Calculated properties

isolated molybdenum adatom on a two-layer pseudomorphic molybdenum film on the (110) surface of tungsten
functional: transition-state theory on RPBE with r²SCAN+rVV10's prefactor
remark: not checked against measurements; the added element's arrangement is assumed
rate per path of hopping in the easiest direction (25 °C): 180 s⁻¹
rate per path of hopping in the easiest direction (100 °C): 19000 s⁻¹
rate per path of hopping in the easiest direction (250 °C): 3.9e+06 s⁻¹
rate per path of hopping in the easiest direction (400 °C): 7.3e+07 s⁻¹

single Ir atom adsorbed on the Cu(100) surface at a biaxial tensile strain of 1.5%
functional: transition-state theory on PBEsol with r²SCAN+rVV10's prefactor
remark: not checked against measurements
rate per path of hopping in the easiest direction (25 °C): 3.4e-09 s⁻¹
rate per path of hopping in the easiest direction (100 °C): 5.5e-05 s⁻¹
rate per path of hopping in the easiest direction (250 °C): 3.5 s⁻¹
rate per path of hopping in the easiest direction (400 °C): 1600 s⁻¹

Ag/Ag(1 ML)/Ru(0001) with the overlayer pseudomorphic, single adatom
functional: transition-state theory on PBEsol with r²SCAN+rVV10's prefactor
remark: not checked against measurements; the added element's arrangement is assumed; only a scale, as the barrier is under 3 kT
rate per path of hopping in the easiest direction (25 °C): 1.7e+11 s⁻¹
rate per path of hopping in the easiest direction (100 °C): 2.5e+11 s⁻¹
rate per path of hopping in the easiest direction (250 °C): 3.9e+11 s⁻¹
rate per path of hopping in the easiest direction (400 °C): 5e+11 s⁻¹

single N adatom on a MoS2 monolayer
functional: transition-state theory on PBEsol with r²SCAN+rVV10's prefactor
remark: the same calculation in r2SCAN+rVV10 missed its lab check on barriers; the adatom is metastable, as it's lower once it enters or rearranges the surface
rate per path of hopping in the easiest direction (25 °C): 0.073 s⁻¹
rate per path of hopping in the easiest direction (100 °C): 41 s⁻¹
rate per path of hopping in the easiest direction (250 °C): 58000 s⁻¹
rate per path of hopping in the easiest direction (400 °C): 3.2e+06 s⁻¹

isolated Co adatom on Co(0001) with 0.25 ML of Ni substituted into the surface layer
functional: transition-state theory on RPBE
remark: not checked against measurements; the added element's arrangement is assumed
rate per path of hopping in the easiest direction (25 °C): 7.5e+07 s⁻¹
rate per path of hopping in the easiest direction (100 °C): 6.1e+08 s⁻¹
rate per path of hopping in the easiest direction (250 °C): 6.6e+09 s⁻¹
rate per path of hopping in the easiest direction (400 °C): 2.5e+10 s⁻¹

a single Cu adatom on Ta(110) with Pt in a quarter of its top layer
functional: transition-state theory on PBEsol with r²SCAN+rVV10's prefactor
remark: not checked against measurements; the added element's arrangement is assumed
rate per path of hopping in the easiest direction (25 °C): 11000 s⁻¹
rate per path of hopping in the easiest direction (100 °C): 540000 s⁻¹
rate per path of hopping in the easiest direction (250 °C): 4.4e+07 s⁻¹
rate per path of hopping in the easiest direction (400 °C): 5e+08 s⁻¹

single Ru adatom on diamond(111), with one H on each top C atom
functional: transition-state theory on PBEsol
remark: the same calculation in r2SCAN+rVV10 missed its lab check on barriers; it has partly or wholly broken a bond of the surface; assumes that the spin changes freely along the path; the prefactor is assumed, and may be tenfold off; only a scale, as the barrier is under 3 kT
rate per path of hopping in the easiest direction (250 °C): 9.7e+11 s⁻¹
rate per path of hopping in the easiest direction (400 °C): 2.1e+12 s⁻¹

single Ni adatom on clean AlN(10-10)
functional: transition-state theory on HSE06//r²SCAN+rVV10 with r²SCAN+rVV10's prefactor
remark: the same calculation in r2SCAN+rVV10 missed its lab check on barriers; assumes that the spin changes freely along the path; functionals disagree on its spin
rate per path of hopping in the easiest direction (25 °C): 3.3e+07 s⁻¹
rate per path of hopping in the easiest direction (100 °C): 3.5e+08 s⁻¹
rate per path of hopping in the easiest direction (250 °C): 5.1e+09 s⁻¹
rate per path of hopping in the easiest direction (400 °C): 2.2e+10 s⁻¹

fluorine adatom on titanium (0001)
functional: transition-state theory on RPBE with PBEsol's prefactor
remark: the same calculation in r2SCAN+rVV10 missed its lab check on barriers
rate per path of hopping in the easiest direction (25 °C): 1e+07 s⁻¹
rate per path of hopping in the easiest direction (100 °C): 1.5e+08 s⁻¹
rate per path of hopping in the easiest direction (250 °C): 3e+09 s⁻¹
rate per path of hopping in the easiest direction (400 °C): 1.6e+10 s⁻¹

a single Zr adatom on Ni(111)
functional: transition-state theory on RPBE
remark: the same calculation in r2SCAN+rVV10 missed its lab check on barriers
rate per path of hopping in the easiest direction (25 °C): 2.8e+10 s⁻¹
rate per path of hopping in the easiest direction (100 °C): 6.7e+10 s⁻¹

isolated Ir adatom on strained Rh(111) (in-plane ε_xx = ε_yy = −3%)
functional: transition-state theory on PBEsol
remark: not checked against measurements; functionals disagree on its spin
rate per path of hopping in the easiest direction (25 °C): 3e+08 s⁻¹
rate per path of hopping in the easiest direction (100 °C): 1.7e+09 s⁻¹
rate per path of hopping in the easiest direction (250 °C): 1.3e+10 s⁻¹
rate per path of hopping in the easiest direction (400 °C): 3.9e+10 s⁻¹

a single Zn adatom on Mo(110)
functional: transition-state theory on RPBE with r²SCAN+rVV10's prefactor
remark: the same calculation in r2SCAN+rVV10 missed its lab check on barriers
rate per path of hopping in the easiest direction (25 °C): 1.6e+09 s⁻¹
rate per path of hopping in the easiest direction (100 °C): 6.5e+09 s⁻¹
rate per path of hopping in the easiest direction (250 °C): 3.3e+10 s⁻¹
rate per path of hopping in the easiest direction (400 °C): 8e+10 s⁻¹